Computed values

With r2SCAN+U, we obtain for MgCo3MnO8 (C2) (evaluated at temperature T = 600 K) a median speed (heat carriers along the best direction) of 4.2 km/s and a median lifetime (heat carriers along the best direction) of 2.9 ps.